Calculated properties

| crystal | symmetry | system | theory | remark | result |
|---|---|---|---|---|---|
| ScNiGe | Pnma | r2SCAN structure, axes b < a < c | LAK | - | ballistic conductance per area (across the (111) plane) 0.509 ×10¹⁵ S/m² |
| wurtzite AlN alloyed with Gd at 33.3% of the cation sites | - | (0001) film, in-plane biaxial strain -2%, a single quasi-random Al₃₂Gd₁₆N₄₈ configuration, best (lowest) unconstrained path found for reversing P in 48 f.u. | r2SCAN+rVV10 | not checked against measurements | switching barrier 21.7 meV per formula unit |
| N_O with added H near the a-Al₂O₃/a-InGaZnO₄ interface | - | 2.7 Å into the a-InGaZnO₄ from interface 2 | r²SCAN | one site in one model; not checked against measurements | binding energy (positive if bound) relative to a free H atom (charge 0 before and after) 4.50 eV |
| cubic IrAl | Pm3̄m, cubic | oxygen atoms inserted at random interstitial positions, N_defects/N_sites = 6.1/100 | r2SCAN on PBEsol geometries | a cell changed shape, which a film might not allow; not fully relaxed | density of states at the Fermi level 0.21 states/(eV atom) |
| monoclinic ordered Hf₀.₅Zr₀.₅O₂ | P2₁, monoclinic | sodium incorporated on the hafnium sublattice (Na(Hf)), atomically ordered alloy | G₀W₀@r2SCAN + r2SCAN relaxation energies | the host's gap may be too narrow; the carriers probably lie mostly on the host's atoms; not converged with the cell's size; not checked against measurements | transition level above valence band (-1/-3) 1.44 eV |
| surface reaction Ti(CH₃)₂(ad) → Ti(CH₃)(ad) + CH₃(ad) on Si-terminated TiSi₂(021) (C49 phase, axis order a < c < b) | - | - | harmonic transition-state theory on r2SCAN+rVV10//rev-vdW-DF2 | the same calculation in rev-vdW-DF2 missed its lab check on barriers; the path may not begin at the reactant's pose; DFT didn't follow the whole path | log10 of the backward rate constant in s⁻¹ (300 °C, per site at unit coverages) 5.8 |
| amorphous multicomponent oxide with In, Ga and Zn cations in a mole ratio of 2:3:1 | - | O vacancy (charge +1; the missing O was bonded to 2 In and 2 Ga; nearest metals Ga at 1.8 Å, Ga at 2.1 Å, In at 2.2 Å, In at 2.5 Å and Zn at 3.3 Å) | HSE | not checked against measurements; a learned potential made the glass | energy relative to the mean of the two neighbouring charge states (positive if this form is never stable) 1.80 eV |
| Ir–CH₂CHCH bond cleavage in adsorbed Ir(CH₂CHCH), giving Ir* + CH₂CHCH*, on Ir(111) | - | - | harmonic transition-state theory on r2SCAN+rVV10//rev-vdW-DF2 | the same calculation in rev-vdW-DF2 missed its lab check on barriers; the saddle has no imaginary mode on a rigid slab | log10 of the forward rate constant in s⁻¹ (200 °C) 3.0; log10 of the forward rate constant in s⁻¹ (300 °C) 4.6; log10 of the forward rate constant in s⁻¹ (400 °C) 5.7; log10 of the backward rate constant in s⁻¹ (300 °C, per site at unit coverages) 6.1 |
| substitutional O at the Al site 5.5 Å below the Al-terminated γ-TiAl(110) surface | - | Miller indices in the 4-atom cell setting, O relaxes out of the substitutional position | r2SCAN+rVV10 on rescaled rev-vdW-DF2 geometries | the same calculation in rev-vdW-DF2 missed its lab check on pure metals; the slab may have a lower magnetic state | substitution energy (O taken from gaseous H2O minus H2, Al returned to solid Al) 0.47 eV |
| hexagonal V₂AlC (vanadium aluminum carbide) | P6₃/mmc, hexagonal | cobalt diffusion via vacancies, on the Al sublattice, in a pair with one Al vacancy | optB86b-vdW on r2SCAN geometries | the same calculation in r2SCAN missed its lab check | activation energy of diffusion at a fixed vacancy concentration 0.89 eV |
| elementary step SiCl₂CH₂CHCH₂* → CH₂CHCH₂* + SiCl₂* on CoSi(100) with mixed Co/Si termination | - | - | rev-vdW-DF2 | not checked against measurements | reaction energy (each species adsorbed separately) 0.32 eV |
| CH₃OH adsorbed on the Al/Co-terminated CoAl(110) surface | - | - | optB88-vdW//rev-vdW-DF2 | the same calculation in rev-vdW-DF2 missed its lab check on binding energies | harmonic free energy of adsorption at 10 Pa (200 °C) 0.49 eV; harmonic free energy of adsorption at 10 Pa (300 °C) 0.72 eV; harmonic free energy of adsorption at 10 Pa (400 °C) 0.94 eV |